At the SCAN+rVV10 level, the BaPdO3 (010) surface (C2/m) (11.3 Å thick layer) shows an ionization potential (IP) of 5.0 eV.
According to DFT (r2SCAN), the Cs2MgBr4 (100) surface (I4/mmm) (13.4 Å thick layer) has an ionization potential (IP) of 5.7 eV.
According to HISS, a neutral Se vacancy in a sheet of In2SeS (32-atom cell) (remark: doubtful) has an ionization potential (IP) of 6.3 eV.
According to DFT (PBEsol), the SnGe4S2Te3 (11-20) surface (R3m) (6.1 Å thick layer) has an ionization potential (IP) of 4.7 eV.